Simulation summary

Crystal & Case & Functional & Remark & Fermi-level-independent charge state in the band gap of amorphous InGaZnO₄ [e] \\
\hline
oxygen vacancy near the a-SiO₂/a-InGaZnO₄ interface & site in the amorphous SiO₂ film, 4.1 Å off interface 1, CN = 2 (Si) & hybrid DFT (HSE06) & one site in one model; shallow levels aren't counted & 2 \\